UNi₄Pt in R3m was studied in DFT-PBEsol, where its formation energy referenced to the F-43m phases of UPt₅ and UNi₅ equals -0.480 meV atom⁻¹.